Simulation summary

With DFT-r2SCAN, we obtain for an O atom (bonded to 1 In and 2 Ga at 1.83 to 2.12 Å) in non-crystalline In-Ga oxide of metal composition In:Ga = 1:1 (melt-quench model no. 4, without defects) (remark: such values missed their lab check; a learned potential made the glass) a quadrupole coupling C_Q of ¹⁷O of 6.09 MHz and a field-gradient asymmetry η of 0.40.

With binary-encounter-Bethe (BEB) theory on Hartree-Fock orbitals with an ωB97M-V threshold, we obtain for gaseous CH2SiMe3 (name: trimethylsilylmethyl radical) (remark: not checked against measurements) a total electron-impact ionization cross section at 10 eV of 0.132 Å², a total electron-impact ionization cross section at 12 eV of 0.386 Å², a total electron-impact ionization cross section at 15 eV of 1.56 Å², a total electron-impact ionization cross section at 20 eV of 5.05 Å², a total electron-impact ionization cross section at 30 eV of 9.97 Å² and a total electron-impact ionization cross section at 50 eV of 13.9 Å².

With rev-vdW-DF2//r²SCAN+rVV10, we obtain for the reaction O-H* + (O)2GaMe* → (O)3Ga* + CH4 (later ligand exchange; following O-H* + GaMe3 → O-GaMe2* + CH4 and then O-H* + O-GaMe2* → (O)2GaMe* + CH4; the grafted Ga is bonded to two O and two OH of the surface) on OH-terminated β-Ga2O3(010) with 5.8 terminal OH/nm² plus 5.8 bridging OH/nm² (1.37 nm² supercell) (remark: not checked against measurements) a reaction energy (to the separated products) of 0.52 eV, a reaction energy (to the adsorbed products, before desorption) of 0.33 eV and a desorption energy of the gaseous product of 0.19 eV.

Calculations on Li on Zn's site next to a vacancy of O in InGaZnO4 (P2/m) (with its cations ordered, on the O site with 3 In + 1 Zn neighbours at a mean 2.12 Å, net spin 0 μB at charge +1 and 1 μB at charge 0, in a metastable form at charge +1) with DFT-r2SCAN (remark: one charge is never the lowest (negative U); one charge would lose its carrier to a band) yield a mass-weighted displacement ΔQ between the charge states (+1/0) of 3.68 amu^½ Å and a largest displacement of an atom between the charge states (+1/0) of 0.17 Å.

With LAK on r²SCAN geometries, we obtain for an O atom (bonded to 2 In and 1 Zn; 2.79 Å from the defect) at an O vacancy holding one H (charge +1; as H on metal; the missing O was bonded to 4 In; nearest metals In at 2.1 Å, In at 2.1 Å, In at 2.4 Å, In at 2.5 Å and In at 3.6 Å) in non-crystalline In-Zn oxide of metal composition In:Zn = 1:1 (remark: such values missed their lab check; a learned potential made the glass) a quadrupole coupling C_Q of ¹⁷O of 4.56 MHz.

With ωB97M-V/SMD//B3LYP-D4, we obtain for Ge-H oxidation of Ge(OH)3-H by H2O2(aq) (3 addl. explicit H2O, 1 M etchant, alt. path (not lowest found), stepwise oxidation) (remark: this method missed its lab check; probably too high, as this functional overestimates saddles with a long O-O bond; ωB97M-V's barriers for Ge and SiGe are far above those from measured etch rates) a Gibbs energy barrier at 25 °C (largest rise from the reactants or any minimum reached first) of 141.9 kJ/mol.

With DFT-r2SCAN, we obtain for a Si dangling bond (three O back bonds) near the SiO2/Si(001) interface (model 2) (2.6 Å into the amorphous SiO2 from interface 1, total charge 0, reaction: Si-H + HCl → Si-Cl + H2) (remark: one path at one site in one model; not checked against measurements) a forward barrier of 1.95 eV, a reverse barrier of 2.36 eV and a reaction energy (final less initial state) of -0.42 eV.

With B2GP-PLYP-D3(BJ)//ωB97X-D3(BJ), we obtain for the gas-phase ion-pair formation e⁻ + InMe(iPr) → In(iPr)⁺ + CH3⁻ + e⁻ (remark: not checked against measurements) a thermochemical threshold energy at 0 K of 7.67 eV.

Calculations on LaRuGe3 (I4mm, #107) (structure optimized with r2SCAN) with DFT-HSE06 yield a product ρλ of resistivity and mean free path (constant mean free path, along a) of 24.2 ×10⁻¹⁶ Ω m², a product ρλ of resistivity and mean free path (constant mean free path, along c) of 13.3 ×10⁻¹⁶ Ω m² and a product ρλ of resistivity and mean free path (constant mean free path, from the conductivity's mean over directions) of 19.0 ×10⁻¹⁶ Ω m².

Calculations on the reaction RhCl(PF3)2(g) + 1/4 CH3OH(g) + 1/8 O2(g) → Rh(s) + 2 PF3(g) + 1/4 CO2(g) + HCl(g) with rev-vdW-DF2 (remark: this method missed its lab check, putting depositions too far uphill) yield an electronic reaction energy of -0.52 eV, a reaction free energy with each gas at 1 bar (200 °C) of -1.94 eV, a reaction free energy with each gas at 1 bar (300 °C) of -2.20 eV and a reaction free energy with each gas at 1 bar (400 °C) of -2.44 eV.

Calculations on polar orthorhombic (Pca21) HfO2 with N on 3.12% of the anion sites and compensating vacancies on 1.56% of the O sites (Hf32O61N2 supercell, 0% biaxial strain in the (111) film plane, monodomain, long axis in direction 1 and fluorite-referenced polarization in direction 3) with r²SCAN+rVV10 (remark: not checked against measurements) yield a piezoelectric constant d33,f of a clamped film (along its normal) of -1.41 pm/V.

Calculations on the reaction Ni* + 2 Cl* + 2 THF(g) → Ni vacancy + NiCl2(THF)2(g) at a top Ni atom (originally bonded to 5 Cl) on NiCl2 (10-14) surface (1.44 nm² supercell) with RPBE//r²SCAN+rVV10 (remark: not checked against measurements) yield an overall reaction energy per atom removed of 0.87 eV.

With transition-state theory on RPBE//r²SCAN+rVV10, we obtain for the reaction BCl3(g) + H* → BCl2* + HCl(g) (exchange with a surface group; the two bonds swap partners) at a surface Si atom on H-Si(111) surface (cell area 1.15 nm²) (remark: not checked against measurements) a log10 of the rate of crossing the barrier in s⁻¹ (from the gas at 1 Torr, per free site, 400 °C) of -14.3, a log10 of the rate of crossing the barrier in s⁻¹ (from the gas at 1 Torr, per free site, 600 °C) of -10.5, a log10 of the rate of crossing the barrier in s⁻¹ (from the gas at 1 Torr, per free site, 800 °C) of -8.0 and a log10 of the rate of crossing the barrier in s⁻¹ (from the gas at 1 Torr, per free site, 1000 °C) of -6.3.

Calculations on CHCHCHC adsorbed on Ni(111) with rev-vdW-DF2 yield a shortest bond from adsorbate C to surface Ni of 1.79 Å, a longest C-C bond length within the adsorbate of 1.45 Å and a longest C-H bond length within the adsorbate of 1.13 Å.

With DD-RSH-CAM, we obtain for N on Se's site in wurtzite CdSe (P63mc) (remark: a lower state may be missing; a further charge may be stable; this method missed its lab check) a lowest stable charge of -1 e.

With ωB97X-D3(BJ), we obtain for gaseous MoCl4(PMe3)2⁺ (doublet, cation of: tetrachlorobis(trimethylphosphine)molybdenum) a shortest Mo-Cl distance (center to ligand) of 2.272 Å, a longest Mo-Cl distance (center to ligand) of 2.293 Å, a Mo-P distance (center to ligand) of 2.500 Å, a smallest Cl-Mo-Cl angle of 82 degrees, a largest Cl-Mo-Cl angle of 138 degrees and a smallest Cl-Mo-P angle of 78 degrees.

Calculations on a Zn atom (neighbours O at 1.94, 1.98 and 2.11 Å; H at 1.63 Å; nearest metal Ga at 3.00 Å; 1.63 Å from the defect) at an O vacancy holding one H (charge -1; as H on metal; the missing O was bonded to 1 In, 1 Ga and 2 Zn; nearest metals Ga at 1.5 Å, Zn at 1.9 Å, Zn at 2.6 Å, In at 2.7 Å and Ga at 3.6 Å) in a-In–Ga–Zn–O with cation ratio In:Ga:Zn = 1:3:2 with DFT-r2SCAN (remark: such values missed their lab check; a learned potential made the glass; it may ionize in a larger cell; metals trap two of the electrons, and in HSE06 such forms are almost never as stable as charge +1) yield a quadrupole coupling C_Q of ⁶⁷Zn of -21.5 MHz and a field-gradient asymmetry η of 0.30.

With rev-vdW-DF2, we obtain for solid Zn(C11H22N2OPS)2 (C11H22N2OPS has SMILES CC(C)P([S-])(=NC(=O)N1CCCC1)C(C)C) (molecular solid, space group: P-1, formula units per primitive cell: 2) (remark: this method missed its lab check on differences between like compounds) a change in zero-point energy on sublimation of -6.7 kJ/mol.

With LC-ωPBE-D3(BJ)/SMD//B3LYP-D4 with no outer waters, we obtain for the aqueous conversion of [YF4(OH)(H2O)2]²⁻ (pentagonal bipyramidal, singlet) to [YF4(OH)]²⁻ (trigonal bipyramidal, singlet) (balanced by liquid water) (remark: not checked against measurements) a standard Gibbs energy change at 25 °C of -24.2 kJ/mol.

With harmonic transition-state theory on r²SCAN+rVV10//rev-vdW-DF2, we obtain for the elementary step CCHCHCHC(C)O* + O* → CCHCHCC(C)O* + OH* on Ir(211) (remark: the same calculation in rev-vdW-DF2 missed its lab check on barriers) a log10 of the forward rate constant in s⁻¹ (200 °C, per site at unit coverages) of -3.6, a log10 of the forward rate constant in s⁻¹ (300 °C, per site at unit coverages) of -0.6, a log10 of the forward rate constant in s⁻¹ (400 °C, per site at unit coverages) of 1.6 and a log10 of the backward rate constant in s⁻¹ (300 °C, per site at unit coverages) of -0.3.

Calculations on Ir6Sn5B2 (P-62m, #189) (structure optimized with r2SCAN) with LAK + Boltzmann transport with a constant mean free path (remark: the same calculation in r2SCAN missed its lab check) yield an ordinary weak-field Hall coefficient at 295 K (negative if electron-like) (field along a) of 3.60 ×10⁻¹⁰ m³/C, an ordinary weak-field Hall coefficient at 295 K (negative if electron-like) (field along c) of -1.10 ×10⁻¹⁰ m³/C and an ordinary weak-field Hall coefficient at 295 K (negative if electron-like) (averaged over directions) of 2.03 ×10⁻¹⁰ m³/C.

Calculations on the ligand-exchange channel of the gas-phase ScCl3 + SiH3N(CH3)2 reaction leading to Sc(N(CH3)2)Cl2 + SiH3Cl with ωB97M-V//ωB97X-D3(BJ) (remark: not checked against measurements) yield a reaction enthalpy at 298 K of 39.2 kJ/mol, a Gibbs energy of reaction at 100 °C and 1 bar of 42.2 kJ/mol, a Gibbs energy of reaction at 200 °C and 1 bar of 43.3 kJ/mol, a Gibbs energy of reaction at 300 °C and 1 bar of 44.4 kJ/mol and a Gibbs energy of reaction at 400 °C and 1 bar of 45.6 kJ/mol.

With DFT-HSE06, we obtain for an unsaturated bond on three-coordinate Si (nearest neighbors Ge, O and Si) near the boundary between SiO2 and the (001) face of Si0.5Ge0.5 strained to the lattice parameter of Si (in the Si0.5Ge0.5, 0.7 Å away from interface 2) (remark: one site in one model; one charge is only metastable; this method failed its lab check on Si and SiC) a vertical level above valence band of Si0.5Ge0.5 (charge -1 to 0) of 0.25 eV, a relaxation energy after the vertical transition (charge -1 to 0) of 0.61 eV and a mass-weighted displacement ΔQ between the charge states (0/-1) of 4.2 amu^½ Å.

Calculations on the fcc Ir(111) / 4 atomic planes of fcc Al(111) / fcc Ir(111) junction (listed from the bottom up, strained by up to 2.5%, close-packed rows parallel, the two leads twinned) with LAK + Landauer transport (remark: the same calculation in r2SCAN missed its lab check on sharp joins of pure metals; an idealized interface; a layer is distorted or partly rebuilt) yield a specific resistance of 1.84 fΩ m², a mean electron reflection probability of 76.9 % and a Landauer conductance per area of 0.4180 ×10¹⁵ S/m².